crystal, space group, method, remark, result
SrCaAg2Cu2Si4, C222, r²SCAN, without LO-TO splitting, top optical phonon 409 cm⁻¹
ZnLaNi2As2, P-3m1, r²SCAN, -, theoretical band gap 0.00 eV